First-principles data

crystal	space group	case	functional	remark	result
MAX-phase niobium gallium carbide	-	aluminum substituting for gallium, 1 out of 8	vdW-DF-cx	doubtful: it includes the strain energy of another functional's geometry	ΔE_sub 0.13 eV
PbVO3Cl	Pnma	-	r2SCAN meta-GGA	-	V/N 16.1 Å^3/atom
TiNb10	C2/m	scandium substituting for niobium (site 1 of 5), 1 out of 30	r2SCAN meta-GGA	-	a 13.74 angstrom; unit cell dimension b 4.689 angstrom; unit-cell edge length c 7.146 angstrom; avg. dopant–NN distance (8 neighbors) 2.960 angstrom; relative change in volume per atom 0.788 %
NbW4	C2/m	(100) surface, 19.4 Å film	BEEF-vdW	doubtful: it includes the strain energy of another functional's geometry	surface energy γ 3.63 J m⁻²
(001) Nb6Mo5Al surface	Immm	13.6 Å thick layer	r2SCAN meta-GGA	-	DOS within ~0.2 eV of E_F 0.784 states/eV per atom
ZrV4Mo	F-43m	tantalum substituting for vanadium, 1 out of 16	optB86b-vdW	doubtful: it includes the strain energy of another functional's geometry	ΔE_sub 0.32 eV
Mg3Cd3Se4Te2	P3m1	arsenic substituting for tellurium (next to 4 Cd), 1 out of 8	HSE06 hybrid DFT	-	theoretical E_LUMO − E_HOMO 0.000 eV
SrCoGa5	P4/mmm	lanthanum substituting for strontium, 1 out of 4	DFT (PBEsol)	-	ΔE_sub -1.19 eV
Sc3Ga	-	(10-10) film, about 11 Å thick, with Fe for the outermost Sc	DFT (PBEsol)	-	mean nearest-neighbour (NN) spacing 2.664 angstrom; thickness t measured between outermost atomic centres 7.559 angstrom; nearest-neighbour distance from a substitution site to the rest of the slab 2.489 angstrom
IrGaGe2	Cmcm	-	DFT-LDA	doubtful: it includes the strain energy of another functional's geometry	heat of formation -0.25 eV/atom
(11-20) HgSnBi2 surface	R-3m	4.4 Å thick layer	rev-vdW-DF2	-	DOS within ~0.2 eV of E_F 0.178 states/eV per atom
AgSe2O5	P-1	neutral oxygen vacancy (site 5 of 5), 32 atoms per supercell	sX-LDA	-	total spin moment m_s of the cell 0.000 Bohr magnetons; max. atomic spin moment m_s 0.364 Bohr magnetons
(100) manganese monoboride surface	Cmcm	4.4 Å thick layer	PET-OMat-S (machine-learned potential)	-	surface energy γ 3.32 J m⁻²
Ti2CSb	P63/mmc	-	PET-MAD-S 1.6 (machine-learned potential)	without LO-TO splitting	maximum zone-center phonon frequency (no LO-TO splitting) 573 1/cm
Ti2TaW2Mo4	C2/m	-	HSE06 hybrid DFT	doubtful: it includes the strain energy of another functional's geometry	heat of formation -0.10 eV/atom
(010) Cd2ZnTe3 surface	Cc	6.7 Å thick layer	vdW-DF2	-	ionization potential 5.54 eV